DFT results

tetragonal CdBeSi$_{2}$As$_{4}$ in I$\bar{4}$ / DD-r²SCANH with spin-orbit coupling / excess of the smallest direct bandgap over the fundamental bandgap at the DD-r2SCANH level: 0.08 eV